Compound & System & Method & Remark & out-of-plane displacement of the mobile cation from the layer midplane, positive upward [Å] \\
\hline
a CuInP2S6-type monolayer of CuInP2Se6 & at -4% biaxial strain, relaxed from a polar start, dipole pointing down & r2SCAN & the same calculation in r2SCAN+rVV10 missed its lab check & 1.289 \\